[optPBE-vdW] NiCoTaSi3 [R3m], Al-on-Si substitution (next to 3 Co and 1 Ni), 1 in 12 (remark: doubtful: it includes the strain energy of another functional's geometry): substitution energy = 0.2 eV
[vdW-DF2] GaZr4Sb [P4/mcc]: electronic density of states near the Fermi level (within about 0.4 eV) = 0.718 states/eV per atom
[GGA-PBEsol] Au4SiO4 [P42/n]: C44 = 16.07 GPa, Voigt-Reuss-Hill Poisson ratio ν_VRH = 0.434, isotropic aggregate VP = 2.964 km/s, transverse elastic wave velocity in the polycrystal = 1.011 km/s, θD^el = 139.5 K
[r²SCAN] Cu3VS2Te2 [Cmm2], neutral Cu vacancy (site 1 of 2), 32-atom cell, from the pure elements: formation enthalpy = 1.0 eV
[HSEsol] GeP, Si-on-P substitution in a sheet, 1 in 18 (remark: doubtful): ionization energy = 5.8 eV
[LDA] Ga2Mg6Sr [P4/mmm], neutral missing Sr atom, 36-atom cell: electronic density of states near the Fermi level (within about 0.4 eV) = 0.439 states/eV per atom
[SevenNet-l3i5 (machine-learned potential)] AlMoCrV3 [I4/mmm]: transverse elastic wave velocity in the polycrystal = 2.853 km/s, θD^el = 399.0 K
[EAM (force field)] Pd2Pt7 [P-31m]: incompressibility = 281 GPa